Calculated properties

Formula & Symmetry & Case & Functional & Result \\
\hline
Cd₂₆CuSe₂₆I & F4̄3m, No. 216 & element: I & r²SCAN, harmonic & lowest optical phonon at Γ (negative if imaginary) by r2SCAN 30 cm⁻¹; highest phonon at Γ without the LO shift by r2SCAN 204 cm⁻¹; most imaginary phonon (negative, or 0 if there is none) by r2SCAN 0 cm⁻¹; top of the phonon spectrum by r2SCAN 208 cm⁻¹; mean phonon frequency by r2SCAN 120 cm⁻¹; ratio of the lowest phonon gap's upper edge to its lower (1 if there is no gap) by r2SCAN 1.16 \\
AlRu₁₅CrGe₁₅ & R3, No. 146 & - & r2SCAN & formation energy -0.3 eV/atom \\
V16Mo16O87Se & Cm & - & r²SCAN+rVV10 & volume 14 Å³/atom \\
Zr₄C₃Bi & P6₃/mmc, No. 194 & - & r2SCAN & formation energy -0.9 eV/atom \\